[r2SCAN+rVV10//rev-vdW-DF2] HCOOH* → COOH* + H* on ethylbenzene-precovered Ru(101̄5) (1.8 molecules/nm²), 1.69 nm² cell, PhEt: ethylbenzene (remark: the same calculation in rev-vdW-DF2 missed its lab check on clean surfaces' barriers; any barrier to entering the layer is left out; the saddle is mainly another motion than the bond's breaking): transition-state energy relative to the gas-phase reactant = -1.24 eV
[RPBE//rev-vdW-DF2] the reaction MoCp(CO)2(NO)* → Mo(cyclo[CCHCHCHCH])(CO)2(NO)* + H* on Mo(321) precovered with 1.8 (Cp) per nm², 1.67 nm² cell: transition-state energy relative to the gas-phase reactant = -1.03 eV, change in transition-state energy from the clean surface, with both energies relative to the gas = 0.87 eV
[optB88-vdW//rev-vdW-DF2] reaction Ir(CH2CHCHCH2)(Cp)* → Ir(CH2CHCCH2)(Cp)* + H* on Ir(211) precovered with 7.7 NH per nm², A = 1.82 nm² (remark: the same calculation in rev-vdW-DF2 missed its lab check on clean surfaces' barriers; the barrier may be too high, as the path starts above the reactants' lowest state; any barrier to entering the layer is left out): transition-state energy relative to the gas-phase reactant = -0.82 eV
[r2SCAN+rVV10//rev-vdW-DF2] reaction Rh(CH2CHCHCH2)(Cp)* → Rh(CH2CHCCH2)(Cp)* + H* on Rh(111) precovered with 1.9 (Cp) per nm², A = 1.57 nm² (remark: the same calculation in rev-vdW-DF2 missed its lab check on clean surfaces' barriers; DFT didn't follow the whole path; the slab's lower magnetic state isn't used): transition-state energy relative to the gas-phase reactant = -1.45 eV
[rev-vdW-DF2] reaction CoCp(CO)2* → Co(CO)2* + (Cp)* on Co/Si-terminated CoSi(100) precovered with 6.4 Cl per nm², A = 1.56 nm² (remark: this method missed its lab check on clean surfaces' barriers; the surface itself rearranges; the layer rearranges into a higher form than its reference, and a lower one may exist; any barrier to entering the layer is left out; DFT didn't follow the whole path): transition-state energy relative to the gas-phase reactant = 0.25 eV
[optB88-vdW//rev-vdW-DF2] the reaction TaF5* → TaF4* + F* on Si-terminated TaSi2(10-12) precovered with 6.5 I per nm², 1.53 nm² cell (remark: the same calculation in rev-vdW-DF2 missed its lab check on clean surfaces' barriers; the search may have missed a lower arrangement of the layer): transition-state energy relative to the gas-phase reactant = 0.86 eV